Task: estimate the WC result for orthorhombic Fe-Co compound Fe2Co (100) (Fmmm) (film thickness 7.1 Å).
Answer: magnetic moment 2.41 μB/atom

Task: estimate the r²SCAN result for orthorhombic NiGe (Pnma).
Answer: density of states within about 0.4 eV of the Fermi level 0.318 states/eV per atom

Task: estimate the mBJ result for rhombohedral yttrium cobalt silver antimonide Y2CoAgSb2 (R3m).
Answer: computed widest gap near the Fermi level 0.518 eV and computed gap between filled and empty levels 0.518 eV

Q: What does LAK give for an iodine-for-sulfur substitution (I_S) (4-fold site) in tetragonal cobalt sulfide Co9S8 (I4/mmm) (1/16 substitution) (remark: doubtful: it includes the strain energy of another functional's geometry)?
A: The substitution energy is 2.44 eV.

Q: What does PET-MAD-S 1.6 (machine-learned potential) give for monoclinic ordered In0.75Al0.25As (Cm)?
A: The volume is 26.9 Å³/atom.

Q: What does RPBE give for rhombohedral ordered SrS0.25Se0.75 (10-10) (R-3m) (film thickness 6.3 Å)?
A: The computed band gap is 1.38 eV.

Task: estimate the PBEsol result for trigonal Al1 B2 Ga1 N4 (11-20) (P3m1) (film thickness 4.3 Å).
Answer: mean distance to the nearest neighbour 1.579 Å, distance between the film's outermost nuclei 3.127 Å and shortest distance between two atoms 1.424 Å

Task: estimate the optB88-vdW result for a bismuth-for-niobium substitution (Bi_Nb) (site 1 of 5) in monoclinic ordered Ta0.375Nb0.625N (Pm) (1/10 substitution).
Answer: density of states within about 0.4 eV of the Fermi level 0.233 states/eV per atom

Q: What does PBE give for a scandium-for-zirconium substitution (Sc_Zr) in orthorhombic zirconium niobium silicide ZrNbSi2 (Pmc21) (with 12.5% scandium)?
A: The lattice constant a is 3.760 Å, the lattice constant b is 5.187 Å, the lattice constant c is 6.787 Å, the mean distance from the doped site to its 7 nearest neighbours is 2.717 Å and the change in volume per atom is -0.113 %.

Task: estimate the PBE result for a gallium-for-tin substitution (Ga_Sn) in zincblende Sn0.5Ge0.5 (1/16 substitution).
Answer: substitution energy -0.02 eV

Task: estimate the MACE-MPA-0 (machine-learned potential) result for the (100) surface of SrPd2Ge2 (I4/mmm) (8.7 Å film).
Answer: surface energy 0.81 J/m2

Q: What does HSEsol give for a neutral sulfur-on-nickel antisite defect (S_Ni) in monoclinic Ni1 P1 S3 (C2/m) (supercell size: 30 atoms)?
A: The computed widest gap near the Fermi level is 1.540 eV, the computed gap between filled and empty levels is 1.540 eV, the net spin moment of the cell is 2 μB and the largest spin moment on one atom is 1.539 μB.
In the lab, undoped Ni1 P1 S3 (monoclinic, C2/m) shows an optical gap of 1.6 eV.

Q: What does PBEsol give for neutral interstitial hydrogen (H_i) in rhombohedral C1 N1 Ti1 V1 (R3m) (supercell size: 28 atoms)?
A: The density of states within about 0.4 eV of the Fermi level is 0.419 states/eV per atom.

Task: estimate the r²SCAN result for monoclinic CoGe (010) (C2/m) (film thickness 9.3 Å).
Answer: work function 4.89 eV

Q: What does mBJ give for orthorhombic aluminum zirconium oxide Al2ZrO5 (Cmcm)?
A: The computed band gap is 5.83 eV.

Q: What does HSEsol give for a slab cut parallel to the (11-20) plane of Cl1 H1 Na2 (around 7 Å thick, {110} surface in the parent cubic setting)?
A: The ionization potential is 5.54 eV.